1. Rh$_5$Mg$_2$Si$_2$As in P4/mbm: r2SCAN ⟨q$_{Bader}$⟩(Mg) 1.65 e, ⟨q$_{Bader}$⟩(Rh) -0.95 e, ⟨q$_{Bader}$⟩(Si) 0.81 e, ⟨q$_{Bader}$⟩(As) -0.16 e